Simulation summary

SrCaAu2Zn2 [P-3m1], (11-20) surface, 9.0 Å film by r2SCAN → mean distance to the nearest neighbour 2.754 Å, distance between the film's outermost nuclei 6.843 Å, shortest distance between two atoms 2.550 Å
Sr4S3(10-11) [R-3m, no. 166], t_film = 10.9 Å by r2SCAN+SOC (remark: doubtful: it includes the strain energy of another functional's geometry) → surface energy 0.9 J/m2
La3PdPtGe2 [C2/c, no. 15] by PET-MAD-S 1.6 (machine-learned potential) → formation energy -1.0 eV/atom
ZnHg4SeTe4 [P1] by PBEsol → volume 32 Å³/atom
CoPt3Cu2 [Pmm2], neutral Co-on-Pt antisite (next to 4 Co, 1 Cu and 7 Pt), 36-atom cell, from the pure elements by PET-OMat-S (machine-learned potential) → formation energy 0.1 eV
Ti3Ga(100) [Pmmn, no. 59], t_film = 6.9 Å by HSE06 → calculated band gap 0.0 eV
CeCuOTe [P4/nmm, no. 129] by SOGGA → net magnetic moment 0.2 μB/atom
InAlAsSb [R3m, no. 160] by SevenNet-0+D3(BJ) (machine-learned potential) → volume 29 Å³/atom
orthorhombic KCNS, neutral K monovacancy, 32-atom supercell by r2SCAN → mean outward shift of the defect site's first shell of neighbours 0.226 Å, largest shift of a host atom 0.276 Å
HfNb5Mn4Ru2 [Imm2, no. 44], intermediate pair configuration by HSE06 → density of states within about 0.4 eV of the Fermi level 0.274 states/eV per atom
Ga2TeS [P-3m1, no. 164], freestanding sheet, 2 layers thick by CHGNet 0.3.0+D3(BJ) (machine-learned potential) → cleavage energy 0.4 J/m2
BaFeP [P4/nmm], (100) surface, 9.5 Å film by TM (remark: doubtful: it includes the strain energy of another functional's geometry) → surface energy 1.1 J/m2
Au13Cu3 [Amm2, no. 38], substitutional Hg impurity at the Au site (site 4 of 7), 1 out of 26 by r2SCAN-L (remark: doubtful: it includes the strain energy of another functional's geometry) → substitution energy 0.3 eV
Fe2Ru3CoAl6 [Amm2, no. 38] by PBEsol+DMFT → largest lasting moment of a d shell in the paramagnet 1.651 μB, largest instantaneous moment of a d shell 2.152 μB, mass enhancement of the quasiparticles 2.335
Mg2PdAu8(110) [C2/m, no. 12], t_film = 7.8 Å by r2SCAN → density of states within about 0.2 eV of the Fermi level 0.304 states/eV per atom
Sc3Ge4 [Cmcm], neutral Ge-on-Sc antisite (8-fold site), 42-atom cell by r2SCAN → density of states within about 0.4 eV of the Fermi level 0.357 states/eV per atom
Pd6S [P-31c, no. 163], neutral Pd-on-S antisite, Pd-rich case, periodic cell with 42 atoms by SevenNet-l3i5 (machine-learned potential) → formation energy 2.2 eV
CrWCN [P3m1, no. 156] by SCAN+rVV10 → density of states within about 0.2 eV of the Fermi level 0.522 states/eV per atom, mean Fermi velocity 3.521 10⁵ m/s
HfTiNi2Cu2In2 [P-4m2, no. 115], substitutional Tl impurity at the In site (site 1 of 2), 1 out of 8 by r2SCAN → density of states within about 0.4 eV of the Fermi level 0.452 states/eV per atom
HgCd2SSe2 [P1, no. 1] by Stillinger-Weber (force field) → volume 27 Å³/atom
Rh2AgGa2 [P4/mbm], (100) surface, 14.2 Å film by optPBE-vdW (remark: doubtful: it includes the strain energy of another functional's geometry) → surface energy 1.7 J/m2
YHOS(010) [P2_1/m, no. 11], t_film = 3.9 Å by PBEsol → calculated band gap 3.0 eV
Ti6ZnGa [Pm-3, no. 200] by PBEsol+DMFT → largest lasting moment of a d shell in the paramagnet 0.194 μB, largest instantaneous moment of a d shell 1.680 μB, mass enhancement of the quasiparticles 1.227
Ta2Rh3(010) [Fdd2, no. 43], t_film = 6.6 Å by LDA → density of states within about 0.2 eV of the Fermi level 0.970 states/eV per atom
wolframite-type magnesium molybdate [P2/c, no. 13], substitutional Ir impurity at the Mg site, 1 out of 4 by PBEsol (remark: doubtful: the moment doesn't fit the electron count, so bands are partly filled on this k-mesh) → net spin moment of the cell 0.780 μB, largest spin moment on one atom 0.106 μB
HgZn7Se8 [Pm, no. 6], substitutional Sb impurity at the Se site (site 3 of 8), 1 out of 16 by r2SCAN → lattice constant a 6.993 Å, lattice constant b 4.062 Å, lattice constant c 13.61 Å, mean distance from the doped site to its 4 nearest neighbours 2.591 Å, change in volume per atom 1.255 %
YInSe3 [Cm, no. 8] by rev-vdW-DF2 → calculated band gap 0.7 eV
La2CoAlO6(11-20) [R-3, no. 148], t_film = 8.0 Å by BLYP → ionization energy 4.6 eV
PdPtCo2Ge2 [P4mm, no. 99], neutral Co-on-Pd antisite, 24-atom cell, μi = μi(pure element) by PET-OMat-S (machine-learned potential) → formation energy 1.0 eV
PdBiSe [P213] by r2SCAN+SOC → density of states within about 0.4 eV of the Fermi level 0.425 states/eV per atom
Ni4In3Bi3 [Pm, no. 6], substitutional Mn impurity at the Ni site (site 3 of 4), 25% Mn doping by HSE06 → density of states within about 0.4 eV of the Fermi level 0.383 states/eV per atom, spin polarisation near the Fermi level -3.27 %, net spin moment of the cell 5.269 μB, largest spin moment on one atom 4.308 μB
PuRh3 [Pm-3m] by LDA → calculated band gap 0.0 eV; vs experiment: band gap 0 eV (AuCu3 type, metallic, no gap)